Simulation summary

Within r2SCAN+rVV10, a free-standing Hf₀.₅Zr₀.₅O₂ slab (parent phase: polar orthorhombic Pca21, orientation: (100), cation layers: 6) (c as polar axis, alternating Hf and Zr planes, 1×2 cell, no passivation, 1 Zn for Hf with 1 O vacancy per cell of 51 Å², dopants in the top cation layer at the face lower in vacuum level before doping) (remark: not checked against measurements) is found to have a mean change on doping in the bond vectors of cation layer 1 (counted from the face with the higher vacuum level before doping) of 0.01 Å, a mean change on doping in the bond vectors of cation layer 2 (counted from the face with the higher vacuum level before doping) of 0.01 Å, a mean change on doping in the bond vectors of cation layer 3 (counted from the face with the higher vacuum level before doping) of 0.02 Å, a mean change on doping in the bond vectors of cation layer 4 (counted from the face with the higher vacuum level before doping) of 0.09 Å, a mean change on doping in the bond vectors of cation layer 5 (counted from the face with the higher vacuum level before doping) of 0.25 Å and a mean change on doping in the bond vectors of cation layer 6 (counted from the face with the higher vacuum level before doping) of 0.61 Å.

an unsupported (101) nanosheet comprising 6 cationic layers of t-ZrO₂ (P42/nmc) (indices based on a 3.6 × 3.6 × 5.2 Å cell, adsorbate-free, 1 La on the Zr sublattice with 1 H interstitials per 45 Å² cell, dopants in the second cation plane from the surface) was studied in r2SCAN+rVV10 (remark: not checked against measurements), where its mean change on doping in the bond vectors of cation layer 1 (counted from the face near the dopants) equals 0.56 Å, its mean change on doping in the bond vectors of cation layer 2 (counted from the face near the dopants) equals 0.44 Å, its mean change on doping in the bond vectors of cation layer 3 (counted from the face near the dopants) equals 0.12 Å, its mean change on doping in the bond vectors of cation layer 4 (counted from the face near the dopants) equals 0.03 Å, its mean change on doping in the bond vectors of cation layer 5 (counted from the face near the dopants) equals 0.03 Å and its mean change on doping in the bond vectors of cation layer 6 (counted from the face near the dopants) equals 0.06 Å.

a free-standing HfO₂ slab (parent phase: polar orthorhombic Pca21, orientation: (111), cation layers: 6) (polar axis c, with 1 × (OH⁻ added on the positive face and H⁺ added on the negative face), doped with 1 La for Hf and 1 interstitial H per 45 Å² cell, dopants in the outermost cation layer at the polarization's positive face) was studied in r2SCAN+rVV10 (remark: not checked against measurements; includes a lasting rearrangement of the host), where its mean change on doping in the bond vectors of cation layer 1 (counted from the polarization's positive face) equals 0.36 Å, its mean change on doping in the bond vectors of cation layer 2 (counted from the polarization's positive face) equals 0.08 Å, its mean change on doping in the bond vectors of cation layer 3 (counted from the polarization's positive face) equals 0.02 Å, its mean change on doping in the bond vectors of cation layer 4 (counted from the polarization's positive face) equals 0.00 Å, its mean change on doping in the bond vectors of cation layer 5 (counted from the polarization's positive face) equals 0.00 Å and its mean change on doping in the bond vectors of cation layer 6 (counted from the polarization's positive face) equals 0.00 Å.

Within r2SCAN+rVV10, a free-standing (111) film of 6 cation layers cut from monoclinic (P21/c) ZrO2 (bare, doped with 2 Gd for Zr and 1 O vacancy per 49 Å² cell, dopants in the second cation layer) (remark: not checked against measurements) is found to have a mean change on doping in the bond vectors of cation layer 1 (counted from the face near the dopants) of 0.44 Å, a mean change on doping in the bond vectors of cation layer 2 (counted from the face near the dopants) of 0.38 Å, a mean change on doping in the bond vectors of cation layer 3 (counted from the face near the dopants) of 0.18 Å, a mean change on doping in the bond vectors of cation layer 4 (counted from the face near the dopants) of 0.09 Å, a mean change on doping in the bond vectors of cation layer 5 (counted from the face near the dopants) of 0.05 Å and a mean change on doping in the bond vectors of cation layer 6 (counted from the face near the dopants) of 0.02 Å.